DFT results

Within r2SCAN+rVV10, CsNaHg2I6 in R-3 is found to have an energy above hull (E_hull) of 74 meV atom⁻¹, a cohesive energy (E_coh) of 2.00 eV/atom, a theoretical density of 4.44 g/cc and a SOC-corrected formation energy of -0.786 eV/atom.